DFT results

DFT-HSE06 run on 4H-carborundum (P63mc), magnesium–silicon complex (Mg(Si)–Si(C)), 4H polytype, charge -1, spin 1/2, on the quasi-cubic site of C and the quasi-cubic site of Si, about C3v symmetry, nucleus: Si with 3 Si at 2.17 Å and 1 Mg at 2.40 Å, part of the defect and with the most spin (remark: the isotropic part lacks core polarization) finished: A_iso(²⁹Si) = -292 MHz, anisotropic ²⁹Si hyperfine constant b (A∥ = a + 2b) = -62.5 MHz